Computed values

[r²SCAN] cesium-intercalated graphite (CsC8) [P6_222]: PDOS(E_F) of carbon 2p orbitals per eV per atom of C = 0.16
[r²SCAN] Ca2Cu5Al12 [R-3m]: PDOS(E_F) of calcium 3d orbitals per eV per atom of Ca = 0.26, PDOS(E_F) of copper 3d orbitals per eV per atom of Cu = 0.089, PDOS(E_F) of aluminum 3p orbitals per eV per atom of Al = 0.23